DFT results

Formula; Space group; Method; Result
RuSbP; P21/c; r²SCAN; "absorption cross section per unit volume of a small sphere in water from 400 to 700 nm 9.1 μm²/μm³; absorption cross section per unit volume of a small sphere in water from 700 to 1350 nm 7.9 μm²/μm³"
orthorhombic GdNiO3Rb; Cmcm; r2SCAN+U; net spin moment 0.00 Bohr magnetons per atom